Computed values

Within r²SCAN+rVV10, C13H17N3OS in P-1 is found to have an effective mass mn* for electrons 19° away from the a axis of 1.9 m_0 and an electron effective mass along an axis tilted 4 degrees from [1−10] of 4.5 m_0.
Ba2GdInSe5 in Cmc21 was studied in r²SCAN+rVV10, where its effective electron mass in the a direction equals 0.18 m_0, its effective mass of electrons along the crystallographic c axis equals 0.28 m_0 and its electron effective mass along [010] equals 0.53 m_0.
Na2PdNpO6 in R-3 was studied in r²SCAN, where its electron eff. mass (ab plane) equals 7.3 m_0 and its effective mass of electrons along the crystallographic c axis equals 3.3 m_0.
CsScCl2F2 in P4/mmm was studied in r²SCAN+rVV10, where its electron eff. mass (ab plane) equals 1.9 m_0 and its effective mass of electrons along the crystallographic c axis equals 37 m_0.
Li2Tl2NpTe4 in C2/m was studied in r²SCAN+rVV10, where its electron effective mass along [010] equals 2.4 m_0, its electron effective mass along an axis tilted 17 degrees from [101] equals 3.8 m_0 and its electron effective mass along an axis tilted 22 degrees from [10−1] equals 12 m_0.
Within r²SCAN, K3(S2O7)(HSO4) in P21/c is found to have an electron effective mass along [010] of 0.54 m_0, an electron effective mass along a direction 2° from [001] of 0.65 m_0 and an electron eff. mass (2° off the (100) normal) of 0.69 m_0.
CsPbAsBr6 in P312 was studied in r²SCAN+rVV10, where its electron eff. mass (ab plane) equals 0.89 m_0 and its effective mass of electrons along the crystallographic c axis equals 1.5 m_0.
Within r²SCAN+rVV10, POCl2F in P21/c is found to have an electron effective mass along [010] of 0.91 m_0, an electron effective mass along an axis tilted 9 degrees from [101] of 1.0 m_0 and an electron effective mass along an axis tilted 7 degrees from [10−1] of 1.1 m_0.
BaHBr in P4/nmm was studied in r²SCAN+rVV10, where its electron eff. mass (ab plane) equals 0.44 m_0 and its effective mass of electrons along the crystallographic c axis equals 0.80 m_0.
FeHfF6 in Immm was studied in r²SCAN+U, where its electron effective mass along [010] equals 3.2 m_0.
1T-Li2MnO2 was studied in r²SCAN+U, where its electron eff. mass (ab plane) equals 0.51 m_0 and its effective mass of electrons along the crystallographic c axis equals 0.50 m_0.
Within r²SCAN+rVV10, chalcopyrite LiInTe2 in I-42d is found to have an electron eff. mass (ab plane) of 0.26 m_0 and an effective mass of electrons along the crystallographic c axis of 0.32 m_0.
Within r²SCAN, NaHoP4O12 in P21/c is found to have an effective mass mn* for electrons 3° away from the a axis of 0.53 m_0, an electron effective mass along [010] of 0.55 m_0 and an electron mass 3° off the ab-plane normal of 0.56 m_0.
Within r²SCAN, BaSi(BO3)2 in R-3 is found to have an electron eff. mass (ab plane) of 1.3 m_0 and an effective mass of electrons along the crystallographic c axis of 0.95 m_0.
Within r²SCAN+rVV10, C15H17CuN5O in P21 is found to have an electron eff. mass (23° off the (100) normal) of 6.1 m_0, an electron effective mass along [010] of 7.0 m_0 and an electron effective mass along an axis tilted 4 degrees from [10−1] of 14 m_0.
Tl3YPu2S6 in C2/m was studied in r²SCAN+rVV10, where its electron effective mass along [010] equals 29 m_0.
CrO(PO4) in Cc was studied in r²SCAN+U, where its electron effective mass along a direction 5° from [001] equals 34 m_0 and its electron effective mass along [010] equals 48 m_0.
Within r²SCAN+rVV10, RbTl2I3 in I4/mmm is found to have an electron eff. mass (ab plane) of 0.30 m_0 and an effective mass of electrons along the crystallographic c axis of 1.7 m_0.
Al4CO4 in Cmc21 was studied in r²SCAN, where its effective mass of electrons along the crystallographic c axis equals 0.40 m_0, its effective electron mass in the a direction equals 0.40 m_0 and its electron effective mass along [010] equals 0.41 m_0.
Sr2CrF6 in P42/mnm was studied in r²SCAN+U, where its electron eff. mass (ab plane) equals 1.4 m_0 and its effective mass of electrons along the crystallographic c axis equals 1.1 m_0.
BaCa2V2O8 in R-3 was studied in r²SCAN, where its electron eff. mass (ab plane) equals 7.9 m_0 and its effective mass of electrons along the crystallographic c axis equals 7.8 m_0.
ZnSiTeO6 in P-31c was studied in r²SCAN, where its electron eff. mass (ab plane) equals 0.33 m_0 and its effective mass of electrons along the crystallographic c axis equals 0.48 m_0.
Within r²SCAN+rVV10, Rb4Y3UTe8 in R-3m is found to have an electron eff. mass (ab plane) of 0.44 m_0 and an effective mass of electrons along the crystallographic c axis of 0.74 m_0.
Within r²SCAN+rVV10, C16H11OCl in P1 is found to have an effective electron mass in the a direction of 3.3 m_0.
Rb2AuH in Cmcm was studied in r²SCAN+rVV10, where its effective electron mass in the a direction equals 0.29 m_0, its effective mass of electrons along the crystallographic c axis equals 0.53 m_0 and its electron effective mass along [010] equals 14 m_0.
K2CaCeO4 in P2/m was studied in r²SCAN, where its electron effective mass along [010] equals 10 m_0.
SnTe2Se6 in C2/m was studied in r²SCAN+rVV10, where its electron effective mass along [010] equals 0.19 m_0, its electron effective mass along an axis tilted 22 degrees from [101] equals 0.24 m_0 and its electron effective mass along an axis tilted 19 degrees from [10−1] equals 0.42 m_0.
C6H8BKN4 in Cmc21 was studied in r²SCAN+rVV10, where its electron effective mass along [010] equals 1.3 m_0, its effective electron mass in the a direction equals 2.2 m_0 and its effective mass of electrons along the crystallographic c axis equals 4.2 m_0.
Cs2Hg3I8·H2O in Cm was studied in r²SCAN+rVV10, where its electron effective mass along an axis tilted 13 degrees from [101] equals 0.25 m_0, its electron effective mass along an axis tilted 11 degrees from [10−1] equals 0.35 m_0 and its electron effective mass along [010] equals 0.55 m_0.
Within r²SCAN, Sb3O(PO4)3 in P21/m is found to have an electron effective mass along [010] of 0.40 m_0, an electron eff. mass (14° off the (100) normal) of 2.8 m_0 and an electron effective mass along a direction 14° from [001] of 13 m_0.
Within r²SCAN+rVV10, C20H15NO in P-1 is found to have an electron eff. mass (9° off the (100) normal) of 3.4 m_0, a me* at 7° from b of 10 m_0 and an electron mass 5° off the ab-plane normal of 21 m_0.
Sr2MgN2 in Ibam was studied in r²SCAN, where its effective mass of electrons along the crystallographic c axis equals 0.37 m_0, its electron effective mass along [010] equals 0.44 m_0 and its effective electron mass in the a direction equals 0.71 m_0.